When a surface Ir atom (bonded to 9 Ir, and to O of the adsorbate; 1.2 Å below the adsorbate-free surface's top heavy atom; one of 2 alike) beside intact adsorbed hexafluoroacetylacetone (enol) on Ir(111)-(2×2) with 0.25 ML of O in fcc sites (coverage 0.98 per nm²) is calculated with r2SCAN on r2SCAN+rVV10 geometries (remark: a bond of the surface opens), the Bader effective charge of iridium in the ground state is 0.17 e, the Bader atomic charge q(Ir) in the core-hole final state, hole charge counted is 0.00 e and the peak-to-peak variation of the initial-state iridium 4f7/2 shift among like atoms is 0.26 eV.